Formula; Case; Method; Remark; Adsorption energy relative to that on the clean surface (positive = destabilized) [eV]
HCOO/Ru(10-15) with 1.8 preadsorbed C6H5C2H5 per nm²; 1.69 nm² cell, PhEt: ethylbenzene; RPBE//rev-vdW-DF2; "the same calculation in rev-vdW-DF2 missed its lab check on clean surfaces; the clean surface's cell may differ in width"; -0.36
HCOO adsorbed on the (111) face of rhodium with an existing adlayer of 1.3 acac/nm²; 1.57 nm² cell, acac: acetylacetonate; optB88-vdW//rev-vdW-DF2; "the same calculation in rev-vdW-DF2 missed its lab check on clean surfaces; the clean surface's cell may differ in width"; -0.15
NH2 on the (321) surface of molybdenum precovered with 3.0 (CH3)3CN species per nm²; 1.67 nm² cell; r²SCAN+rVV10//rev-vdW-DF2; "the same calculation in rev-vdW-DF2 missed its lab check on clean surfaces; the layer has a lower arrangement that the search missed; the search may have missed a lower arrangement of the layer; the clean surface's cell may differ in width"; 0.18
SiH3SiH2 adsorbate on Si-terminated CoSi2(111) bearing 5.4 Co atoms nm⁻²; 1.12 nm² cell; rev-vdW-DF2; "this method missed its lab check on clean surfaces; a bond is so stretched that an adsorbate may be little more than its pieces"; -1.66